Calculated properties

With HSE06 on r²SCAN geometries, we obtain for Bi-doped GaN (P63mc, 6.25% of N sites substituted, 2.7×10²¹ cm⁻³) (periodic array of neutral dopants, at the undoped r2SCAN lattice, no spin-orbit coupling) (remark: not checked against measurements) a computed mean energy of the third-lowest impurity band in the gap (above the valence band edge) of 2.26 eV, a computed bottom of the third-lowest impurity band in the gap (above the valence band edge) of 1.36 eV, a computed top of the third-lowest impurity band in the gap (above the valence band edge) of 2.94 eV, a filling of the third-lowest impurity band in the gap of 100 %, a share on Bi of the third-lowest impurity band in the gap of 38 % and a share on Bi's neighbors of the third-lowest impurity band in the gap of 24 %.